Formula; Case; Method; Remark; Binding energy (positive if bound) relative to 2 separate atoms of interstitial F 5.9 Å into the amorphous In3GaZn2O8, Fermi level at the VBM of amorphous In3GaZn2O8 [eV]; Binding energy relative to 2 separated F interstitials 5.9 Å deep in amorphous In3GaZn2O8 (positive for binding), with the Fermi level at the a-In3GaZn2O8 midgap [eV]; EB (bound if positive) relative to 2 separate interstitial F atoms at 5.9 Å in a-In3GaZn2O8, for EF = E_CBM(a-In3GaZn2O8) [eV]
oxygen vacancy with 2 incorporated fluorine atoms near the interface of amorphous Al2O3 on amorphous In3GaZn2O8; 0.4 Å into the amorphous In3GaZn2O8 from interface 1; HSE06 hybrid DFT; "one site in one model; a lower structure may be missing; not checked against measurements"; 0.93; 0.93; 0.93